First-principles data

| compound | space group | case | functional | remark | result |
|---|---|---|---|---|---|
| orthorhombic BaO₄Br₂ | Ccce | - | rVV10 | - | calculated E_g^dir 1.367 eV |
| hexagonal Ti₄SbN₂S | P6̄m2 | - | BEEF-vdW | - | formation energy from the elements -1.27 eV per atom |
| trigonal Ge₂As₂Te₅ | P3̄m1 | -2.4% biaxial strain in the (10-10) plane, other dimensions held | rVV10 | doubtful: so small a gap may close between the k-points | calculated band gap E_g 0.06 eV |
| orthorhombic ordered RbVBr₂.₅Cl₀.₅ | Amm2 | - | DFT-HSE06 | not the ground state | lattice parameter a 6.475 Å; cell parameter along the b axis 7.503 Å; unit-cell edge length c 12.91 Å; crystallographic density D_x 3.748 g cm⁻³; average nearest-neighbour interatomic distance 2.815 Å |
| rhombohedral ordered Mg₀.₄Cd₀.₆S₀.₄Se₀.₆ | R3m | - | HISS | - | calculated E_g^dir 2.438 eV |
| rhombohedral Ta₂GaSi | R3m | - | DFT-HSE06 | without LO-TO splitting | maximum zone-center phonon frequency (no LO-TO splitting) 446 cm^-1 |
| trigonal Ga₄Al₂As₅Sb | P3m1 | - | DFT-PBEsol | - | elastic tensor component C44 30.16 GPa; polycrystalline Poisson's ratio ν (Hill average) 0.263; calculated Vickers hardness (empirical relation) 5.532 GPa; longitudinal sound velocity v_l (polycrystalline) 4.851 km s⁻¹; transverse sound velocity v_t of the polycrystalline aggregate 2.753 km s⁻¹; elastic Debye temperature θ_D 317.1 K |
| tetragonal CaAuAl₆ | P4/mmm | - | vdW-DF-cx | - | volume per atom 19.7 A^3/atom |